First-principles data

Compound & Space group & Functional & Result \\
\hline
Au2V & Cmcm, orthorhombic & HSE & electronic density of states near the Fermi level (within about 0.4 eV) 0.314 states/eV per atom; maximum spin magnetic moment on a single atom 2.507 μB \\
AuPSe2 & P1, triclinic & LDA & electronic density of states near the Fermi level (within about 0.4 eV) 0.246 states/eV per atom \\
Ba2CaZn & Cmm2 & HISS+SOC & electronic density of states near the Fermi level (within about 0.4 eV) 0.985 states/eV per atom \\
NbO4Ti & I-4m2, tetragonal & TM & electronic density of states near the Fermi level (within about 0.4 eV) 0.566 states/eV per atom; DOS spin polarization near EF 47.34 %; maximum spin magnetic moment on a single atom 0.440 μB \\